Computed values

crystal; symmetry; theory; result
C10H15N5O6PbS2; No. 2; r2SCAN+rVV10; "average Bader volume per Pb atom 23.6 Å3; average Bader volume per C atom 7.9 Å3; average Bader volume per O atom 17.6 Å3; average Bader volume per N atom 14.6 Å3; average Bader volume per H atom 3.8 Å3; average Bader volume per S atom 25.7 Å3"
Fe3Mn3MgP4; No. 187; r2SCAN; "average Bader volume per Mg atom 5.2 Å3; average Bader volume per Mn atom 9.8 Å3; average Bader volume per Fe atom 11.3 Å3; average Bader volume per P atom 16.5 Å3"
DyMn2Ge2; I4/mmm; r2SCAN; "average Bader volume per Dy atom 17.4 Å3; average Bader volume per Mn atom 14.0 Å3; average Bader volume per Ge atom 22.3 Å3"
SnPtHo; No. 189; r2SCAN; "average Bader volume per Ho atom 15.9 Å3; average Bader volume per Pt atom 26.2 Å3; average Bader volume per Sn atom 21.8 Å3"
Zn5AuNi2Mg2; No. 127; r2SCAN; "average Bader volume per Mg atom 6.0 Å3; average Bader volume per Ni atom 16.7 Å3; average Bader volume per Au atom 23.4 Å3; average Bader volume per Zn atom 15.6 Å3"
C4H8ClN3O; No. 14; r2SCAN+rVV10; "average Bader volume per C atom 6.7 Å3; average Bader volume per H atom 4.7 Å3; average Bader volume per O atom 19.6 Å3; average Bader volume per N atom 14.1 Å3; average Bader volume per Cl atom 33.2 Å3"
Sn4CuNi; No. 123; r2SCAN; "average Bader volume per Ni atom 15.3 Å3; average Bader volume per Cu atom 15.5 Å3; average Bader volume per Sn atom 23.9 Å3"
Bi2Y4AsP; No. 10; r2SCAN+rVV10; "average Bader volume per Y atom 16.3 Å3; average Bader volume per Bi atom 41.7 Å3; average Bader volume per As atom 34.7 Å3; average Bader volume per P atom 33.3 Å3"
Nb3Zr2Ge4; No. 14; r2SCAN; "average Bader volume per Zr atom 15.2 Å3; average Bader volume per Nb atom 15.6 Å3; average Bader volume per Ge atom 20.2 Å3"
Ag2RbBr3; No. 63; r2SCAN+rVV10; "average Bader volume per Rb atom 29.4 Å3; average Bader volume per Ag atom 22.4 Å3; average Bader volume per Br atom 36.4 Å3"
CuScY2; No. 62; r2SCAN; "average Bader volume per Y atom 21.4 Å3; average Bader volume per Sc atom 18.6 Å3; average Bader volume per Cu atom 35.5 Å3"
MgSc2V2O8; C2; r2SCAN+U; "average Bader volume per Mg atom 5.5 Å3; average Bader volume per Sc atom 8.8 Å3; average Bader volume per V atom 7.0 Å3; average Bader volume per O atom 15.8 Å3"
FeCrV4; No. 12; r2SCAN; "average Bader volume per V atom 11.7 Å3; average Bader volume per Cr atom 13.4 Å3; average Bader volume per Fe atom 14.8 Å3"
Cr3Bi2O8; No. 186; r2SCAN+U; "average Bader volume per Bi atom 22.9 Å3; average Bader volume per Cr atom 7.5 Å3; average Bader volume per O atom 13.8 Å3"
SnZnCsCl5; No. 15; r2SCAN+rVV10; "average Bader volume per Cs atom 38.7 Å3; average Bader volume per Zn atom 12.7 Å3; average Bader volume per Sn atom 22.8 Å3; average Bader volume per Cl atom 34.8 Å3"
Ga4Nb2Zr; No. 139; r2SCAN; "average Bader volume per Zr atom 16.1 Å3; average Bader volume per Nb atom 15.9 Å3; average Bader volume per Ga atom 17.9 Å3"
PbFr2F6; No. 164; r2SCAN; "average Bader volume per Fr atom 38.0 Å3; average Bader volume per Pb atom 13.0 Å3; average Bader volume per F atom 16.7 Å3"
ZnCu3Sc2; No. 194; r2SCAN; "average Bader volume per Sc atom 11.8 Å3; average Bader volume per Cu atom 16.8 Å3; average Bader volume per Zn atom 16.8 Å3"
Sc3Zn2Al; P4/mmm; r2SCAN; "average Bader volume per Sc atom 12.4 Å3; average Bader volume per Zn atom 24.3 Å3; average Bader volume per Al atom 26.6 Å3"
Zn5Cu2Pt; No. 139; r2SCAN; "average Bader volume per Pt atom 20.2 Å3; average Bader volume per Cu atom 12.7 Å3; average Bader volume per Zn atom 12.0 Å3"
hexagonal MnNiGa; P63/mmc; r2SCAN; "average Bader volume per Mn atom 11.5 Å3; average Bader volume per Ni atom 13.6 Å3; average Bader volume per Ga atom 13.8 Å3"
ZnMg3Sr4; No. 123; r2SCAN; "average Bader volume per Sr atom 24.8 Å3; average Bader volume per Mg atom 46.2 Å3; average Bader volume per Zn atom 41.2 Å3"
Ga2Ni8P; No. 71; r2SCAN; "average Bader volume per Ni atom 11.1 Å3; average Bader volume per Ga atom 11.3 Å3; average Bader volume per P atom 12.2 Å3"
GaTa; No. 63; r2SCAN; "average Bader volume per Ta atom 16.2 Å3; average Bader volume per Ga atom 16.1 Å3"
Ca2AgGe2; C2/m; r2SCAN; "average Bader volume per Ca atom 14.7 Å3; average Bader volume per Ag atom 24.7 Å3; average Bader volume per Ge atom 30.2 Å3"
ScPtP; P21/m; r2SCAN; "average Bader volume per Sc atom 10.2 Å3; average Bader volume per Pt atom 19.8 Å3; average Bader volume per P atom 17.2 Å3"
GaK2I3; No. 71; r2SCAN+rVV10; "average Bader volume per K atom 22.3 Å3; average Bader volume per Ga atom 26.6 Å3; average Bader volume per I atom 56.8 Å3"
CaNi2O5; No. 59; r2SCAN+U; "average Bader volume per Ca atom 12.4 Å3; average Bader volume per Ni atom 9.1 Å3; average Bader volume per O atom 13.9 Å3"
Fe2YI8; No. 12; r2SCAN+U+rVV10; "average Bader volume per Y atom 15.9 Å3; average Bader volume per Fe atom 14.2 Å3; average Bader volume per I atom 51.2 Å3"
AlGaAg2La; No. 129; r2SCAN; "average Bader volume per La atom 23.5 Å3; average Bader volume per Ag atom 25.5 Å3; average Bader volume per Ga atom 18.7 Å3; average Bader volume per Al atom 13.4 Å3"
MoCrCsF6; No. 15; r2SCAN+U; "average Bader volume per Cs atom 37.1 Å3; average Bader volume per Cr atom 11.0 Å3; average Bader volume per Mo atom 13.3 Å3; average Bader volume per F atom 16.5 Å3"
C7H13CoN12; No. 2; r2SCAN+rVV10; "average Bader volume per Co atom 7.7 Å3; average Bader volume per C atom 9.9 Å3; average Bader volume per N atom 13.2 Å3; average Bader volume per H atom 5.1 Å3"